Computed values

LiLa2FeO6 (space group R-3), neutral iron vacancy (V_Fe), 40-atom supercell by r2SCAN (remark: not the ground state) -> net spin moment of the cell 14 μB, largest spin moment on one atom 2.449 μB